{"compound": "Cs5Cd2Tl11", "space_group": "Amm2", "system": "(001) surface, ending in Cs (out of CsTl2) over Tl, 2 Tl and 2 Tl", "method": "r²SCAN", "work function [eV]": 1.44}
{"compound": "Ni3In", "space_group": "#221", "system": "(110) facet, terminated by a half layer of Ni over NiIn", "method": "r²SCAN", "work function [eV]": 4.32}
{"compound": "V4GaC3", "space_group": "#194", "system": "(10-10) facet, terminated by Ga (out of V2GaC2) over 2 V (out of V4C2), 2 C (out of V2GaC2), V2Ga (out of V2GaC2), V2C2 (out of V4C2), V2C2 (out of V2GaC2) and V2GaC2", "method": "r²SCAN", "work function [eV]": 4.23}
{"compound": "Zn4P6N12Se", "space_group": "I-43m", "system": "(100) surface, ending in 4 N over 2 Zn", "method": "r²SCAN", "work function [eV]": 6.18}
{"compound": "LaScRh2Ga2", "space_group": "P-3m1", "system": "(0001) surface, ending in La over Ga", "method": "r²SCAN", "work function [eV]": 3.01}
{"compound": "Fe2TiSi", "space_group": "Fm-3m", "system": "(111) surface, ending in Ti over Fe", "method": "r²SCAN", "work function [eV]": 3.30}
{"compound": "SrIn", "space_group": "#43", "system": "(131) facet, terminated by 2 Sr over In", "method": "r²SCAN", "work function [eV]": 2.74}
{"compound": "Ca4YS5", "space_group": "#139", "system": "(101) facet, terminated by Ca over S, Ca, S and Y", "method": "r²SCAN", "work function [eV]": 2.89}
{"compound": "SrAu2Al", "space_group": "Pnma", "system": "(100) surface, ending in Au over SrAu", "method": "r²SCAN", "work function [eV]": 3.55}
{"compound": "La6SbP2Se3", "space_group": "#12", "system": "(001) facet, terminated by Sb over La", "method": "r²SCAN+rVV10", "work function [eV]": 4.49}
{"compound": "La5RuTe2", "space_group": "#55", "system": "(110) facet, terminated by a half layer of Te over La", "method": "r²SCAN+rVV10", "work function [eV]": 2.89}
{"compound": "YbCd2Sb2", "space_group": "#164", "system": "(10-10) facet, terminated by Cd (out of CdSb) over Sb (out of CdSb) and Yb", "method": "r²SCAN+rVV10", "work function [eV]": 4.27}
{"compound": "Ti3Co5B2", "space_group": "#127", "system": "(310) facet, terminated by Ti over Ti and CoB", "method": "r²SCAN", "work function [eV]": 4.49}
{"compound": "Mg2MnTi3S8", "space_group": "#166", "system": "(0001) facet, terminated by a half layer of Mn over Mg", "method": "r²SCAN", "work function [eV]": 4.86}
{"compound": "Ba6NiPd", "space_group": "#163", "system": "(0001) facet, terminated by 3 Ba over Pd", "method": "r²SCAN", "work function [eV]": 2.44}
{"compound": "LaCuGe2", "space_group": "Cmcm", "system": "(010) surface, ending in Cu over 2 Ge", "method": "r²SCAN", "work function [eV]": 4.54}
{"compound": "Co3Si4", "space_group": "#12", "system": "(010) facet, terminated by Co3Si4 over Co3Si4", "method": "r²SCAN", "work function [eV]": 4.95}
{"compound": "Co2AlSi", "space_group": "#225", "system": "(111) facet, terminated by a half layer of Co over Si", "method": "r²SCAN", "work function [eV]": 4.24}
{"compound": "ScRuPdGa", "space_group": "F-43m", "system": "(111) surface, ending in Pd over Ga", "method": "r²SCAN", "work function [eV]": 4.52}
{"compound": "antiperovskite Ce3AlN", "system": "(110) facet, terminated by CeAlN over 2 Ce", "method": "r²SCAN", "work function [eV]": 2.61}
{"compound": "Ti5CN4", "space_group": "#166", "system": "(10-11) facet, terminated by N over Ti and N", "method": "r²SCAN", "work function [eV]": 4.41}
{"compound": "Y2Cr2Si2C", "space_group": "#12", "system": "(20-1) facet, terminated by Y over C", "method": "r²SCAN", "work function [eV]": 2.51}
{"compound": "CaYRh2Ga", "space_group": "#44", "system": "(011) facet, terminated by Y over Rh", "method": "r²SCAN", "work function [eV]": 3.63}
{"compound": "NbFe4Ru", "space_group": "#216", "system": "(111) facet, terminated by Ru over Fe", "method": "r²SCAN", "work function [eV]": 4.68}
{"compound": "HfTi2C2", "space_group": "#166", "system": "(10-11) facet, terminated by a half layer of Hf over Ti", "method": "r²SCAN", "work function [eV]": 3.12}
{"compound": "YMn6Ge6", "space_group": "P6/mmm", "system": "(10-10) surface, ending in YMn2Ge2 over 2 Ge", "method": "r²SCAN", "work function [eV]": 3.99}
{"compound": "Ba2Sc2Bi2S", "space_group": "I4/mmm", "system": "(001) surface, ending in Ba over Bi", "method": "r²SCAN+rVV10", "work function [eV]": 1.97}
{"compound": "UCu2Ge2", "space_group": "#139", "system": "(101) facet, terminated by Cu over Ge", "method": "r²SCAN", "work function [eV]": 4.67}
{"compound": "Zr2RuAl3", "space_group": "#194", "system": "(10-11) facet, terminated by a half layer of Ru over 2 Al", "method": "r²SCAN", "work function [eV]": 4.03}
{"compound": "Y5Rh2In4", "space_group": "Pbam", "system": "(110) surface, ending in half a plane of In over In", "method": "r²SCAN", "work function [eV]": 3.81}
{"compound": "TbRhIn", "space_group": "#189", "system": "(0001) facet, terminated by Tb3Rh over Rh2In3", "method": "r²SCAN", "work function [eV]": 3.18}
{"compound": "ErPt2Si2", "space_group": "#139", "system": "(001) facet, terminated by Er over Si", "method": "r²SCAN", "work function [eV]": 2.76}